First-principles data

amorphous ZrO$_2$ capacitor with TiN(001) electrodes, model's 25 Ti atoms bonded to five N and one O in the electrode in a stack by PBEsol on r2SCAN geometries (remark: atoms' shifts narrowly missed their lab check; one small model of the interface; the stack has a lower, rebuilt form) → mean initial-state Ti 2p binding energy shift relative to the electrode-interior average 0.17 eV, lowest initial-state Ti 2p chemical shift referenced to the mean peak position inside the electrode 0.00 eV, highest Ti 2p binding energy shift in the initial-state approximation, relative to the average binding energy in the electrode interior 0.38 eV
initially bare TiN(100), then modified (N replaced by 3 Cl: 2.8 per nm²), recoil ejection of Cl from the surface, outermost surface Cl, 2-fold coordinated to Ti, one run after a 6.832 eV kick straight out along the normal, lateral cell area 0.71 nm², 0 K by r2SCAN molecular dynamics (remark: the fragment may still share charge with the slab where its flight was stopped) → magnetization integrated over the atomic spheres of the Cl at 75.65 fs 0.19 Bohr magnetons, magnetization integrated over the atomic spheres of the Cl at 93.2 fs 0.25 Bohr magnetons, magnetization integrated over the atomic spheres of the Cl at 109.17 fs 0.29 Bohr magnetons